Simulation summary

## defect chalcopyrite mercury gallium selenide (I$\bar{4}$)
HSEsol results
computed smallest direct gap: 1.85 eV
observed: smallest direct gap = 1.95 eV (thiogallate, 300 K, optical)

## cesium antimony bromide (P$\bar{3}$m1), geometry optimized at the r²SCAN+rVV10 level
r2SCANh results
computed smallest direct gap: 2.47 eV
observed: band gap = 2.36 eV (trigonal)

## K$_3$Ta$_2$AsS$_{11}$ (Cc)
hybrid DFT (HSE06) results
computed smallest direct gap: 2.89 eV
observed: optical gap = 2.21 eV (powder, electronic absorption spectroscopy)

## rock-salt lead telluride
hybrid DFT (HSE06) results
computed smallest direct gap: 1.17 eV
observed: smallest direct gap = 0.32 eV (rocksalt, 300 K, direct)